Simulation summary

chd adsorbed on Ir(111) precovered with 1.9 (MeCp) per nm², 1.61 nm² cell, chd: 1,3-cyclohexadiene
functional: r2SCAN+rVV10//rev-vdW-DF2
remark: the same calculation in rev-vdW-DF2 missed its lab check on clean surfaces
adsorption energy (negative if bound): -2.58 eV

CH4 adsorbed on Al/Cu-terminated θ-CuAl2 (101) slab
functional: optB88-vdW//rev-vdW-DF2
remark: the same calculation in rev-vdW-DF2 missed its lab check
adsorption energy (negative if bound): -0.15 eV